Crystal  Space group  Case  Method  Result
Ru$_{4}$Sr$_{2}$Ge$_{2}$AsP  Amm2  -1% (100) biaxial strain  HSEsol+SOC  density of states within about 0.2 eV of the Fermi level 0.318 states/eV per atom; energy relative to the unstrained cell 2.555 meV/atom; mean in-plane stress, positive in tension -2.329 GPa
BaSiSe3  C2/m  -  r2SCAN+D4  lowest optical phonon at the zone centre (negative if imaginary) 37.19 cm⁻¹; mean electronic relative permittivity 5.458; long-wavelength refractive index (mean over directions) 2.336